Computed values

- ZnSnO3, (001) film, about 12 Å thick, with Se for the outermost O: DFT (r2SCAN) (remark: doubtful) electron work function 4.87 eV
- osbornite (TiN), (001) surface, 8.5 Å thick film: DFT-PBE electron work function 2.79 eV [expt.: TiN (Fm-3m): work function = 4.7 eV]
- YbSi (Cmcm), (001) surface, 11.5 Å film: DFT-PBEsol electron work function 3.48 eV
- TiVO4(100) surface (I-4m2, tetragonal), 5.7 Å thick film: DFT-PBEsol electron work function 4.69 eV
- CoNiGeSi(010) surface (P21/m, monoclinic), 4.9 Å thick film: DFT-PBE electron work function 4.42 eV
- LiTaO3(010) surface (Cmcm, orthorhombic), 3.8 Å thick film: DFT-PBE electron work function 5.38 eV
- SnGe2Bi3Sb3Se12, sheet: revPBE electron work function 5.31 eV
- NiFe, (001) film, about 9 Å thick ({110} on the underlying cubic axes), with Ru for the outermost Fe: DFT-PBE electron work function 4.47 eV
- CaCo2As2(101) surface (I4/mmm, tetragonal), 3.7 Å thick film: DFT (LDA) electron work function 4.74 eV
- TaNbAsP(100) surface (Imm2, orthorhombic), 5.1 Å thick film: DFT (r2SCAN) electron work function 4.71 eV
- TiNbRu2(110) surface (P4/mmm, tetragonal), 8.7 Å thick film: DFT (r2SCAN) electron work function 4.54 eV
- FeSi, (001)-oriented film, ~9 Å thick, outermost Fe replaced by Ni: DFT-PBE electron work function 4.44 eV
- LaMn2Si2(101) surface (I4/mmm, tetragonal), 7.4 Å thick film: DFT-PBEsol electron work function 4.44 eV
- Si5C(100) surface (Imm2, orthorhombic), 5.3 Å thick film: DFT-PBEsol electron work function 5.14 eV
- CaF2-type PtAl2(110) surface, 10.4 Å thick film: DFT (r2SCAN) electron work function 4.58 eV
- AuInSn(11-20) surface (R-3m, rhombohedral), 9.3 Å thick film: r2SCAN+SOC electron work function 4.32 eV
- WAl4 (I4/m), (110) surface, 4.6 Å film: BLYP electron work function 3.32 eV
- Fe, (111)-oriented film, ~7 Å thick, outermost Fe replaced by Co: DFT-PBEsol electron work function 4.50 eV
- ordered Sn0.5Ge0.25Si0.25(010) surface (Cm, monoclinic), 11.0 Å thick film: revPBE electron work function 3.95 eV
- ordered GaTe0.5Se0.5, neutral vacant Ga site (Va_Ga) (next to 1 Ga and 3 Se) in a sheet, 64-atom supercell: PBE+D3 (remark: doubtful) electron work function 5.47 eV
- B2 RuTi (Pm-3m), (110) surface, 4.4 Å film: DFT-PBEsol electron work function 4.49 eV
- PbBi(001) surface (Fm-3m, cubic), 12.8 Å thick film: DFT (LDA) electron work function 4.14 eV
- Li2AgCd, (110) film, about 9 Å thick, with Au for the outermost Ag: vdW-DF-C09 electron work function 3.37 eV
- YRu2Si2(100) surface (I4/mmm, tetragonal), 6.2 Å thick film: rev-vdW-DF2 electron work function 4.60 eV
- TiNbSiGe (Cm), (010) surface, 9.1 Å film: revPBE electron work function 4.08 eV
- Ga2InN3 (P-3m1), (10-10) surface, 10.7 Å film: DFT (LDA) electron work function 3.58 eV
- NbMo5(100) surface (P2/m, monoclinic), 8.3 Å thick film: DFT-PBEsol electron work function 3.58 eV
- ordered W0.5Mo0.5(010) surface (Cmme, orthorhombic), 4.4 Å thick film: DFT-PBEsol electron work function 4.57 eV
- HfTiVN3(010) surface (Imm2, orthorhombic), 8.7 Å thick film: DFT (r2SCAN) (remark: doubtful) electron work function 2.67 eV
- MnFe2Ni3 (P2/m), (001) surface, 6.1 Å film: DFT (LDA) electron work function 4.95 eV
- NbMnP(010) surface (Pnma, orthorhombic), 3.6 Å thick film: DFT-PBEsol electron work function 4.39 eV
- Ru2PtNi (P3m1), (11-20) surface, 5.4 Å film: DFT (LDA) electron work function 4.73 eV